| Compound | Symmetry | Case | Method | Remark | Result |
|---|---|---|---|---|---|
| Mg₄Sc₅Al | P4/mmm | manganese at the magnesium position (14-fold site), 1 in 16 | r2SCAN | - | density of states within about 0.4 eV of the Fermi level 0.821 states/eV per atom |
| La₂GaTe(001) slab | Cmcm | 8.7 Å film | HSE06 | - | calculated band gap 0.0 eV |
| Fe3Ni | R-3m | (0001) surface, 6.5 Å film | HISS | - | calculated band gap 0.0 eV |
| SrCrF₆(112̄0) slab | R3̄m | 10.7 Å film | HSE06 | doubtful | calculated band gap 2.4 eV |
| half-Heusler TaCoSn | F4̄3m | lead at the tin position, 1 in 8 | r2SCAN | - | substitution energy 1.1 eV |
| Ca2AuGa | Amm2 | - | PBEsol | without LO-TO splitting | highest zone-center phonon frequency 196 cm⁻¹ |
| Mn₈In | I4/mmm | - | MACE-MPA-0 (machine-learned potential) | - | shear modulus (Hill average) 64.47 GPa; Young's modulus (Hill average) 168.4 GPa; elastic constant C11 249.9 GPa; elastic constant C12 76.46 GPa; elastic constant C13 110.1 GPa; elastic constant C33 207.1 GPa |
| tetragonal barium tungstate | - | manganese at the tungsten position, 1 in 4 | DD-RSH-CAM | doubtful | calculated widest gap near the Fermi level 3.090 eV |
| Y2Sc3 | I4/mmm | - | BEEF-vdW | - | calculated band gap 0.0 eV |
| ZrBrCl | - | two-dimensional (2D) nanosheet | LDA | doubtful | electron affinity 3.2 eV |
| Li₄Al₃GaSe₈ | I4̄m2 | - | MS-B86bl | - | mean electron effective mass 0.25 electron masses |
| Y5AgIn4 | P4/mmm | Ge substituting for In (14-fold site), 1 in 16 | r2SCAN+D3(BJ)-ATM | - | density of states within about 0.4 eV of the Fermi level 0.613 states/eV per atom |
| Ca2AgPdZn | C2/c | - | HSE06 | - | formation energy -0.5 eV per atom |
| ThCuPO(100) slab | P4/nmm | 5.8 Å film | PBEsol | - | calculated band gap 0.0 eV |
| W₈Ru₆CoNi | Cmmm | - | vdW-DF2 | doubtful: it includes the strain energy of another functional's geometry | energy of mixing from W4Ru3Co and W4Ru3Ni in the I4/mmm structure 0.437 meV/atom |
| Sn5Ge7 | P3 | - | r2SCAN+rVV10 | - | density of states within about 0.4 eV of the Fermi level 0.082 states/eV per atom |